Simulation summary

formula  symmetry  theory  remark  TiW₃–TiTa₃ mixing energy (Immm endmembers as reference) [meV atom⁻¹]
Ti₂TaW₅  C2/m  RPA@r²SCAN  doubtful: it includes the strain energy of another functional's geometry  10.71